Calculated properties

Compound; Symmetry; System; Theory; Remark; Result
monoclinic Hf₄NbS₁₀ (hafnium niobium sulfide); C2/m, #12; Sb-for-S substitution (site 3 of 5), sublattice concentration 1/30; HSE03; doubtful: the cells may differ in a second way, such as a distortion that only some of them made, so their differences needn't come from the stated change; mean density of states in a window of roughly ±0.4 eV centred on E_F 0.072 states/eV per atom
monoclinic Mo-Al compound Mo₅Al; C2/m, #12; -; HISS; -; mean density of states in a window of roughly ±0.4 eV centred on E_F 0.400 states/eV per atom
tetragonal Ba-Sr-Bi compound BaSrBi; P4/nmm, #129; -; DFT-LDA; -; mean density of states in a window of roughly ±0.4 eV centred on E_F 0.965 states/eV per atom
La2TiIr4Ge3; P-4m2; neutral H interstitial, 30-atom cell; HSE; -; mean density of states in a window of roughly ±0.4 eV centred on E_F 0.476 states/eV per atom
tetragonal Hf-In compound Hf₃In₄; P4/mbm, #127; Y-for-Hf substitution (10-fold site), sublattice concentration 1/12; GGA-PBEsol; -; mean density of states in a window of roughly ±0.4 eV centred on E_F 0.653 states/eV per atom
trigonal V₆Ge₂P; P31m, #157; neutral vanadium vacancy (13-fold site), cell size N_atoms = 27; HISS; -; mean density of states in a window of roughly ±0.4 eV centred on E_F 0.503 states/eV per atom
PtPdTe3Se; -; neutral Se vacancy in a sheet, 24-atom cell, from the pure elements; BEEF-vdW; doubtful; E_form 0.4 eV
tetragonal BeCdGeO₄; I4̄, #82; Pb-for-Ge substitution, sublattice concentration 1/5; GGA-PBEsol; -; substitution energy E_sub 3.7 eV
Hf3Zr5N8; R-3m; Ta substituting for Zr (site 3 of 3), 1 in 10; GGA-PBEsol; -; substitution energy E_sub 1.8 eV
trigonal GaAl₃N₃As; P3m1, #156; (112̄0) face, film thickness 6.5 Å; HSE; -; ionization energy 5.0 eV
tetragonal In₄AlP₄Sb; I4̄m2, #119; -; PET-OMat-S (machine-learned potential); -; "C44 36.14 GPa; Poisson's ratio (Voigt–Reuss–Hill average) 0.288; theoretical Vickers hardness (H_v, empirical model) 4.192 GPa; polycrystalline longitudinal elastic wave velocity v_l 4.547 km/s; aggregate shear-wave velocity V_S 2.481 km/s; Debye temperature Θ_D from the average sound velocity 274.8 K"
monoclinic AgCdAlTe₃ (silver cadmium aluminum telluride); Cm, #8; -; PET-OMat-S (machine-learned potential); without LO-TO splitting; highest Γ-point phonon frequency 314 cm-1
trigonal La₂YO₃ (lanthanum yttrium oxide); P3̄m1, #164; -; r²SCAN; -; mean density of states in a window of roughly ±0.2 eV centred on E_F 0.454 states/eV per atom
tetragonal Tl₂MnCl₂Br₄; I4/mmm, #139; (101) face, film thickness 11.4 Å; r²SCAN; -; surface energy σ 0.1 J/m²
trigonal LiCrSe₂ (lithium chromium selenide); P3̄m1, #164; -; PBEsol+DMFT; -; calculated energy band gap 1.1 eV
monoclinic In₆NP₃As₂; Cm, #8; -; PET-MAD-S 1.6 (machine-learned potential); -; volume 25 A^3/atom